{"compound": "LiLa3Y3Al3Se14", "space_group": "#1", "system": "(11-1) surface plane", "method": "r2SCAN+rVV10", "surface energy γ [J/m2]": 0.80}